First-principles data

Compound & Case & Theory & Remark & Result \\
\hline
amorphous InGaZnO4 (cooled at 270 K/ps) & O atom (bonded to 2 In, 1 Ga and 1 Zn at 2.02 to 2.24 Å), defect-free, quenched sample 3 & HSE06 on r2SCAN geometries & such values missed their lab check; a learned potential made the glass & ¹⁷O quadrupole coupling constant (C_Q) -2.59 MHz \\
reaction MoH2(EtCp)2* + O* → MoH2(cyclo[C(CH2CH2)CHCHCHCH])(EtCp)* + OH* on Mo(110) & - & rev-vdW-DF2 & this method missed its lab check & activation barrier with respect to the separately adsorbed reactants 2.28 eV \\